First-principles data

a-Fe₅₆Co₁₉W₁₀B₁₅ by r2SCAN (remark: a learned potential made the glass) → material density 9.290 g/cc, average CN 12.3, mean nearest-neighbour bond distance 2.513 angstrom, energy of formation ΔE_f 0.109 eV per atom
non-crystalline (HfO₂)₀.₇₁₈(Nb₂O₅)₀.₂₈₂ by r²SCAN+rVV10 (remark: a learned potential made the glass) → material density 6.867 g/cc, E-modulus 101 GPa, average cation CN 5.99, mean nearest-neighbour bond distance 2.051 angstrom, energy of formation ΔE_f -3.30 eV per atom
non-crystalline (SiO₂)₀.₇₁(Li₂O)₀.₂₁₃(Y₂O₃)₀.₀₇₇ by r²SCAN+rVV10 (remark: a learned potential made the glass) → material density 2.762 g/cc, E-modulus 70.4 GPa, average cation CN 4.15, mean nearest-neighbour bond distance 1.845 angstrom, energy of formation ΔE_f -2.98 eV per atom
non-crystalline Ge₃₆Se₅₀S₁₄ by r²SCAN+rVV10 (remark: a learned potential made the glass) → material density 3.926 g/cc, E-modulus 17.6 GPa, average CN 2.68, mean nearest-neighbour bond distance 2.354 angstrom, energy of formation ΔE_f -0.217 eV per atom
non-crystalline Ge₂₀As₃₀Te₅₀ (at.%) by a learned potential → mass density ρ_m 5.144 g/cc, atomic number density 30.73 atoms/nm³, mean coordination number (MCN) 2.771
amorphous Si51Sr30Al19 oxynitride with 19% N by r²SCAN+rVV10 (remark: a learned potential made the glass) → material density 3.312 g/cc, E-modulus 84.3 GPa, average cation CN 4.87, mean nearest-neighbour bond distance 2.096 angstrom, energy of formation ΔE_f -2.78 eV per atom
non-crystalline (ZnO)₀.₆₅₆(SnO₂)₀.₂₅₁(In₂O₃)₀.₀₉₃ by r²SCAN+rVV10 (remark: a learned potential made the glass) → material density 6.170 g/cc, E-modulus 104 GPa, average cation CN 4.83, mean nearest-neighbour bond distance 2.040 angstrom, energy of formation ΔE_f -1.66 eV per atom
non-crystalline Sb₄₃Se₅₁S₆ by r²SCAN+rVV10 (remark: a learned potential made the glass) → material density 5.163 g/cc, E-modulus 18.9 GPa, average CN 2.54, mean nearest-neighbour bond distance 2.647 angstrom, energy of formation ΔE_f -0.175 eV per atom
non-crystalline (HfO₂)₀.₈₈₉(Y₂O₃)₀.₀₇₂(Al₂O₃)₀.₀₃₉ by r²SCAN+rVV10 (remark: a learned potential made the glass) → material density 8.571 g/cc, E-modulus 142 GPa, average cation CN 6.24, mean nearest-neighbour bond distance 2.112 angstrom, energy of formation ΔE_f -3.72 eV per atom
a-Co₄₉Ni₂₇Hf₁₆Ta₈ by r2SCAN (remark: a learned potential made the glass) → material density 11.31 g/cc, average CN 12.2, mean nearest-neighbour bond distance 2.622 angstrom, energy of formation ΔE_f -0.101 eV per atom
amorphous Sn42In27Si25Zn6 oxide by r²SCAN+rVV10 (remark: a learned potential made the glass) → material density 5.524 g/cc, E-modulus 102 GPa, average cation CN 5.20, mean nearest-neighbour bond distance 2.001 angstrom, energy of formation ΔE_f -2.04 eV per atom
a-Ti₃₇Zr₂₇Si₃₆ by r2SCAN (remark: a learned potential made the glass) → material density 5.002 g/cc, average CN 11.8, mean nearest-neighbour bond distance 2.910 angstrom, energy of formation ΔE_f -0.537 eV per atom
amorphous Hf82Mg10La8 oxide by r²SCAN+rVV10 (remark: a learned potential made the glass) → material density 8.945 g/cc, E-modulus 147 GPa, average cation CN 6.38, mean nearest-neighbour bond distance 2.137 angstrom, energy of formation ΔE_f -3.70 eV per atom
non-crystalline Hf₀.₉Al₀.₁O₁.₅₁₇N₀.₂₈₉ by r²SCAN+rVV10 (remark: a learned potential made the glass) → material density 9.122 g/cc, E-modulus 149 GPa, average cation CN 6.00, mean nearest-neighbour bond distance 2.089 angstrom, energy of formation ΔE_f -3.32 eV per atom
non-crystalline As₂₂Sb₂₂Te₃₂Se₂₄ by r²SCAN+rVV10 (remark: a learned potential made the glass) → material density 5.386 g/cc, E-modulus 20.5 GPa, average CN 2.54, mean nearest-neighbour bond distance 2.677 angstrom, energy of formation ΔE_f -0.0116 eV per atom
non-crystalline La₀.₈₈Hf₀.₁₂O₁.₁₇₄N₀.₂₅₈ by r²SCAN+rVV10 (remark: a learned potential made the glass) → material density 6.516 g/cc, E-modulus 81.7 GPa, average cation CN 5.99, mean nearest-neighbour bond distance 2.421 angstrom, energy of formation ΔE_f -3.24 eV per atom
non-crystalline (Al₂O₃)₀.₆₃₉(SrO)₀.₃₆₁ by r²SCAN+rVV10 (remark: a learned potential made the glass) → material density 3.407 g/cc, E-modulus 105 GPa, average cation CN 4.87, mean nearest-neighbour bond distance 2.045 angstrom, energy of formation ΔE_f -3.25 eV per atom
amorphous Hf oxynitride with 8% N by r²SCAN+rVV10 (remark: a learned potential made the glass) → material density 9.688 g/cc, E-modulus 162 GPa, average cation CN 6.39, mean nearest-neighbour bond distance 2.113 angstrom, energy of formation ΔE_f -3.56 eV per atom
non-crystalline (TiO₂)₀.₄₇₁(ZnO)₀.₃₂₅(BaO)₀.₁₅₇(Ta₂O₅)₀.₀₄₇ by r²SCAN+rVV10 (remark: a learned potential made the glass) → material density 5.184 g/cc, E-modulus 90.4 GPa, average cation CN 5.63, mean nearest-neighbour bond distance 2.153 angstrom, energy of formation ΔE_f -2.90 eV per atom
non-crystalline (HfO₂)₀.₈₆₄(Y₂O₃)₀.₁₀₂(La₂O₃)₀.₀₃₄ by r²SCAN+rVV10 (remark: a learned potential made the glass) → material density 8.701 g/cc, E-modulus 145 GPa, average cation CN 6.53, mean nearest-neighbour bond distance 2.176 angstrom, energy of formation ΔE_f -3.78 eV per atom
non-crystalline (SnO₂)₀.₆₃₃(In₂O₃)₀.₂₁₅(Al₂O₃)₀.₀₅₁(SiO₂)₀.₁₀₁ by r²SCAN+rVV10 (remark: a learned potential made the glass) → material density 6.131 g/cc, E-modulus 117 GPa, average cation CN 5.49, mean nearest-neighbour bond distance 2.054 angstrom, energy of formation ΔE_f -1.95 eV per atom
non-crystalline Sb₂₁Te₃₆Se₄₃ by r²SCAN+rVV10 (remark: a learned potential made the glass) → material density 5.372 g/cc, E-modulus 18.6 GPa, mean nearest-neighbour bond distance 2.688 angstrom, energy of formation ΔE_f -0.0313 eV per atom
non-crystalline (TiO₂)₀.₂₈(SiO₂)₀.₂₅(ZrO₂)₀.₂₅(GeO₂)₀.₂₂ by r²SCAN+rVV10 (remark: a learned potential made the glass) → material density 3.880 g/cc, E-modulus 90.9 GPa, average cation CN 5.02, mean nearest-neighbour bond distance 1.893 angstrom, energy of formation ΔE_f -2.92 eV per atom
amorphous Si70P30 oxide by r²SCAN+rVV10 (remark: a learned potential made the glass) → material density 2.387 g/cc, E-modulus 65.6 GPa, average cation CN 4.05, mean nearest-neighbour bond distance 1.601 angstrom, energy of formation ΔE_f -2.72 eV per atom
non-crystalline (HfO₂)₀.₈₉₅(Ta₂O₅)₀.₀₆₆(Al₂O₃)₀.₀₃₉ by r²SCAN+rVV10 (remark: a learned potential made the glass) → material density 9.017 g/cc, E-modulus 147 GPa, average cation CN 6.24, mean nearest-neighbour bond distance 2.074 angstrom, energy of formation ΔE_f -3.59 eV per atom
amorphous Si43Sb20Se31Te6 by r²SCAN+rVV10 (remark: a learned potential made the glass) → material density 3.994 g/cc, E-modulus 31.3 GPa, average CN 3.08, mean nearest-neighbour bond distance 2.464 angstrom, energy of formation ΔE_f -0.0734 eV per atom
a-Co₄₁Zr₂₀Fe₁₅B₂₄ by r2SCAN (remark: a learned potential made the glass) → material density 7.478 g/cc, average CN 11.7, mean nearest-neighbour bond distance 2.537 angstrom, energy of formation ΔE_f -0.166 eV per atom
non-crystalline (Ta₂O₅)₀.₂₉(TiO₂)₀.₃₇₄(ZrO₂)₀.₃₃₅ by r²SCAN+rVV10 (remark: a learned potential made the glass) → material density 6.271 g/cc, E-modulus 110 GPa, average cation CN 5.90, mean nearest-neighbour bond distance 2.011 angstrom, energy of formation ΔE_f -3.25 eV per atom
a-Co₆₇Fe₅Si₁₂B₁₆ by r2SCAN (remark: a learned potential made the glass) → material density 7.823 g/cc, average CN 12.1, mean nearest-neighbour bond distance 2.423 angstrom, energy of formation ΔE_f -0.0600 eV per atom
non-crystalline Ge₂₂.₅Sb₁₃Se₆₄.₅ by a learned potential → mass density ρ_m 4.372 g/cc, atomic number density 31.68 atoms/nm³, mean coordination number (MCN) 2.617
non-crystalline Ge₁₆Sb₉S₇₅ by r²SCAN+rVV10 (remark: a learned potential made the glass) → material density 2.794 g/cc, E-modulus 12.9 GPa, average CN 2.43, mean nearest-neighbour bond distance 2.254 angstrom, energy of formation ΔE_f -0.154 eV per atom
non-crystalline (HfO₂)₀.₇₉₅(Al₂O₃)₀.₁₃₆(TiO₂)₀.₀₆₈ by r²SCAN+rVV10 (remark: a learned potential made the glass) → material density 7.998 g/cc, E-modulus 150 GPa, average cation CN 5.99, mean nearest-neighbour bond distance 2.047 angstrom, energy of formation ΔE_f -3.59 eV per atom